compound  case  theory  remark  nuclear quadrupole coupling constant C_Q of ¹⁷O [MHz]
amorphous InGaZnO4 of low density (5.53 g/cm³)  O atom (bonded to 2 Ga and 1 Zn at 1.83 to 1.97 Å), defect-free, quenched sample 4  HSE06 on r2SCAN geometries  such values missed their lab check; a learned potential made the glass  -5.25